Calculated properties

compound  symmetry  case  theory  remark  result
B33 ZrAl  -  -  LAK  not checked against measurements  a-axis ρ₀λ figure of merit in the constant-mean-free-path approximation 7.30 ×10⁻¹⁶ Ω m²; b-axis ρ₀λ figure of merit in the constant-mean-free-path approximation 22.3 ×10⁻¹⁶ Ω m²; (ρ₀λ)_c, constant mean free path 21.1 ×10⁻¹⁶ Ω m²; orientation-averaged ρ₀λ figure of merit in the constant-mean-free-path approximation 13.1 ×10⁻¹⁶ Ω m²
tetragonal TaBe₁₂  No. 139  r2SCAN structure  r2SCAN+SOC  -  a-axis ρ₀λ figure of merit in the constant-mean-free-path approximation 20.6 ×10⁻¹⁶ Ω m²; (ρ₀λ)_c, constant mean free path 11.4 ×10⁻¹⁶ Ω m²; ρ×λ figure of merit (constant mean free path, from the isotropic average of the conductivity tensor) 16.2 ×10⁻¹⁶ Ω m²
CrB-type ScSi  -  -  LAK  not checked against measurements  a-axis ρ₀λ figure of merit in the constant-mean-free-path approximation 39.5 ×10⁻¹⁶ Ω m²; b-axis ρ₀λ figure of merit in the constant-mean-free-path approximation 29.4 ×10⁻¹⁶ Ω m²; (ρ₀λ)_c, constant mean free path 7.03 ×10⁻¹⁶ Ω m²; orientation-averaged ρ₀λ figure of merit in the constant-mean-free-path approximation 14.9 ×10⁻¹⁶ Ω m²
CaZn2Al2  I4/mmm  -  r2SCAN+SOC  not checked against measurements  a-axis ρ₀λ figure of merit in the constant-mean-free-path approximation 11.4 ×10⁻¹⁶ Ω m²; (ρ₀λ)_c, constant mean free path 12.7 ×10⁻¹⁶ Ω m²; orientation-averaged ρ₀λ figure of merit in the constant-mean-free-path approximation 11.8 ×10⁻¹⁶ Ω m²
B2 TiRe  -  r2SCAN structure  r2SCAN meta-GGA  -  ρ₀λ product (constant mean free path approximation) 6.27 ×10⁻¹⁶ Ω m²
NbNiAs  Pnma  r2SCAN structure, axes b < a < c  r2SCAN+SOC  -  a-axis ρ₀λ figure of merit in the constant-mean-free-path approximation 48.9 ×10⁻¹⁶ Ω m²; b-axis ρ₀λ figure of merit in the constant-mean-free-path approximation 53.2 ×10⁻¹⁶ Ω m²; (ρ₀λ)_c, constant mean free path 47.4 ×10⁻¹⁶ Ω m²; ρ×λ figure of merit (constant mean free path, from the isotropic average of the conductivity tensor) 49.7 ×10⁻¹⁶ Ω m²
monoclinic Bi₇Cu₄S₁₂  No. 12  r2SCAN structure, axes b < c < a  DFT (PBEsol)  -  ρ×λ figure of merit (constant mean free path, from the isotropic average of the conductivity tensor) 72.9 ×10⁻¹⁶ Ω m²
tetragonal Nb₅Se₄  No. 87  r2SCAN structure  DFT (PBEsol)  -  a-axis ρ₀λ figure of merit in the constant-mean-free-path approximation 26.8 ×10⁻¹⁶ Ω m²; (ρ₀λ)_c, constant mean free path 14.6 ×10⁻¹⁶ Ω m²; ρ×λ figure of merit (constant mean free path, from the isotropic average of the conductivity tensor) 21.0 ×10⁻¹⁶ Ω m²
hexagonal Ta₅N₆  No. 193  r2SCAN structure  r2SCAN meta-GGA  -  a-axis ρ₀λ figure of merit in the constant-mean-free-path approximation 21.2 ×10⁻¹⁶ Ω m²; (ρ₀λ)_c, constant mean free path 13.6 ×10⁻¹⁶ Ω m²; ρ×λ figure of merit (constant mean free path, from the isotropic average of the conductivity tensor) 17.9 ×10⁻¹⁶ Ω m²
hexagonal CaZn₂  No. 194  r2SCAN structure  DFT (PBEsol)  -  a-axis ρ₀λ figure of merit in the constant-mean-free-path approximation 14.6 ×10⁻¹⁶ Ω m²; (ρ₀λ)_c, constant mean free path 14.1 ×10⁻¹⁶ Ω m²; ρ×λ figure of merit (constant mean free path, from the isotropic average of the conductivity tensor) 14.4 ×10⁻¹⁶ Ω m²
tetragonal HfNi₄As₂  No. 136  r2SCAN structure  r2SCAN+SOC  -  a-axis ρ₀λ figure of merit in the constant-mean-free-path approximation 15.0 ×10⁻¹⁶ Ω m²; (ρ₀λ)_c, constant mean free path 9.36 ×10⁻¹⁶ Ω m²; ρ×λ figure of merit (constant mean free path, from the isotropic average of the conductivity tensor) 12.5 ×10⁻¹⁶ Ω m²
CsCl-type PdIn  -  -  r2SCAN meta-GGA  not checked against measurements  ρ₀λ product (constant mean free path approximation) 9.05 ×10⁻¹⁶ Ω m²
SrIn4  C2/m  r2SCAN structure, axes b < c < a  r2SCAN meta-GGA  -  ρ×λ figure of merit (constant mean free path, from the isotropic average of the conductivity tensor) 24.8 ×10⁻¹⁶ Ω m²
Cu3Au-type PtCu₃  -  r2SCAN structure  LAK  -  ρ₀λ product (constant mean free path approximation) 8.79 ×10⁻¹⁶ Ω m²
PdBi  P63/mmc  -  TASK  not checked against measurements  a-axis ρ₀λ figure of merit in the constant-mean-free-path approximation 9.84 ×10⁻¹⁶ Ω m²; (ρ₀λ)_c, constant mean free path 12.0 ×10⁻¹⁶ Ω m²; orientation-averaged ρ₀λ figure of merit in the constant-mean-free-path approximation 10.5 ×10⁻¹⁶ Ω m²
jacutingaite (HgPt₂Se₃)  -  r2SCAN structure  r2SCAN meta-GGA  -  a-axis ρ₀λ figure of merit in the constant-mean-free-path approximation 71.9 ×10⁻¹⁶ Ω m²; (ρ₀λ)_c, constant mean free path 121 ×10⁻¹⁶ Ω m²; ρ×λ figure of merit (constant mean free path, from the isotropic average of the conductivity tensor) 83.1 ×10⁻¹⁶ Ω m²
tetragonal LaAuBi₂  No. 129  r2SCAN structure  DFT (PBEsol)  without dispersion, so weakly bound layers or chains may lie too far apart  a-axis ρ₀λ figure of merit in the constant-mean-free-path approximation 18.0 ×10⁻¹⁶ Ω m²; (ρ₀λ)_c, constant mean free path 37.0 ×10⁻¹⁶ Ω m²; ρ×λ figure of merit (constant mean free path, from the isotropic average of the conductivity tensor) 21.7 ×10⁻¹⁶ Ω m²
orthorhombic TiP₂  No. 62  r2SCAN structure, axes b < a < c  HSE06 hybrid DFT  -  a-axis ρ₀λ figure of merit in the constant-mean-free-path approximation 37.2 ×10⁻¹⁶ Ω m²; b-axis ρ₀λ figure of merit in the constant-mean-free-path approximation 34.9 ×10⁻¹⁶ Ω m²; (ρ₀λ)_c, constant mean free path 80.1 ×10⁻¹⁶ Ω m²; ρ×λ figure of merit (constant mean free path, from the isotropic average of the conductivity tensor) 44.1 ×10⁻¹⁶ Ω m²
tetragonal LuB₂C₂  No. 127  r2SCAN structure  r2SCAN meta-GGA  -  a-axis ρ₀λ figure of merit in the constant-mean-free-path approximation 15.7 ×10⁻¹⁶ Ω m²; (ρ₀λ)_c, constant mean free path 14.3 ×10⁻¹⁶ Ω m²; ρ×λ figure of merit (constant mean free path, from the isotropic average of the conductivity tensor) 15.2 ×10⁻¹⁶ Ω m²
monoclinic Ni₃ZnB₂  No. 12  r2SCAN structure, axes b < c < a  HSE06 hybrid DFT  -  ρ×λ figure of merit (constant mean free path, from the isotropic average of the conductivity tensor) 14.8 ×10⁻¹⁶ Ω m²
LaNi2In  Pmma  r2SCAN structure, axes b < a < c  r2SCAN meta-GGA  -  a-axis ρ₀λ figure of merit in the constant-mean-free-path approximation 16.8 ×10⁻¹⁶ Ω m²; b-axis ρ₀λ figure of merit in the constant-mean-free-path approximation 15.7 ×10⁻¹⁶ Ω m²; (ρ₀λ)_c, constant mean free path 20.8 ×10⁻¹⁶ Ω m²; ρ×λ figure of merit (constant mean free path, from the isotropic average of the conductivity tensor) 17.5 ×10⁻¹⁶ Ω m²
half-Heusler MgCuBi  -  r2SCAN structure  r2SCAN+SOC  -  ρ₀λ product (constant mean free path approximation) 40.3 ×10⁻¹⁶ Ω m²
Nb5Si3  I4/mcm  r2SCAN structure  r2SCAN meta-GGA  -  a-axis ρ₀λ figure of merit in the constant-mean-free-path approximation 18.4 ×10⁻¹⁶ Ω m²; (ρ₀λ)_c, constant mean free path 16.6 ×10⁻¹⁶ Ω m²; ρ×λ figure of merit (constant mean free path, from the isotropic average of the conductivity tensor) 17.8 ×10⁻¹⁶ Ω m²
δ′-NbN  -  r2SCAN structure  r2SCAN meta-GGA  -  a-axis ρ₀λ figure of merit in the constant-mean-free-path approximation 28.5 ×10⁻¹⁶ Ω m²; (ρ₀λ)_c, constant mean free path 20.0 ×10⁻¹⁶ Ω m²; ρ×λ figure of merit (constant mean free path, from the isotropic average of the conductivity tensor) 25.0 ×10⁻¹⁶ Ω m²
orthorhombic MoP₂  No. 36  r2SCAN structure, axes a < c < b  HSE06 hybrid DFT  -  a-axis ρ₀λ figure of merit in the constant-mean-free-path approximation 62.8 ×10⁻¹⁶ Ω m²; b-axis ρ₀λ figure of merit in the constant-mean-free-path approximation 144 ×10⁻¹⁶ Ω m²; (ρ₀λ)_c, constant mean free path 47.1 ×10⁻¹⁶ Ω m²; ρ×λ figure of merit (constant mean free path, from the isotropic average of the conductivity tensor) 68.0 ×10⁻¹⁶ Ω m²
monoclinic Ba₃Cd₂Sb₄  No. 12  r2SCAN structure, axes b < c < a  LAK  without dispersion, so weakly bound layers or chains may lie too far apart; its Fermi surface is small, so slight doping could change this greatly  ρ×λ figure of merit (constant mean free path, from the isotropic average of the conductivity tensor) 212 ×10⁻¹⁶ Ω m²
L10 PtCd  -  r2SCAN structure  r2SCAN+SOC  -  a-axis ρ₀λ figure of merit in the constant-mean-free-path approximation 13.1 ×10⁻¹⁶ Ω m²; (ρ₀λ)_c, constant mean free path 9.68 ×10⁻¹⁶ Ω m²; ρ×λ figure of merit (constant mean free path, from the isotropic average of the conductivity tensor) 11.7 ×10⁻¹⁶ Ω m²
beta1-Cu₃Al  No. 225  -  TASK  not checked against measurements; the lattice has imaginary phonons at 295 K in one or more functionals  ρ₀λ product (constant mean free path approximation) 7.22 ×10⁻¹⁶ Ω m²
cubic V  No. 229  -  DFT (PBEsol)  not checked against measurements  ρ₀λ product (constant mean free path approximation) 3.37 ×10⁻¹⁶ Ω m²
hexagonal SrAlSi  No. 187  r2SCAN structure  r2SCAN+SOC  -  a-axis ρ₀λ figure of merit in the constant-mean-free-path approximation 17.1 ×10⁻¹⁶ Ω m²; (ρ₀λ)_c, constant mean free path 28.7 ×10⁻¹⁶ Ω m²; ρ×λ figure of merit (constant mean free path, from the isotropic average of the conductivity tensor) 19.8 ×10⁻¹⁶ Ω m²
hexagonal CaPt₂  No. 194  r2SCAN structure  DFT (PBEsol)  -  a-axis ρ₀λ figure of merit in the constant-mean-free-path approximation 19.2 ×10⁻¹⁶ Ω m²; (ρ₀λ)_c, constant mean free path 22.0 ×10⁻¹⁶ Ω m²; ρ×λ figure of merit (constant mean free path, from the isotropic average of the conductivity tensor) 20.0 ×10⁻¹⁶ Ω m²
hexagonal YPdIn  No. 189  r2SCAN structure  r2SCAN+SOC  -  a-axis ρ₀λ figure of merit in the constant-mean-free-path approximation 25.0 ×10⁻¹⁶ Ω m²; (ρ₀λ)_c, constant mean free path 10.1 ×10⁻¹⁶ Ω m²; ρ×λ figure of merit (constant mean free path, from the isotropic average of the conductivity tensor) 16.8 ×10⁻¹⁶ Ω m²